Computed values

compound  space group  system  theory  lowest optical phonon at the zone centre (negative if imaginary) [cm⁻¹]
KLiSnN2  #115  +1% (100) biaxial strain, out-of-plane dimension fixed  GGA-PBEsol  85.27
LaLuAl2O6  #121  -  CHGNet 0.3.0 (machine-learned potential)  -134.0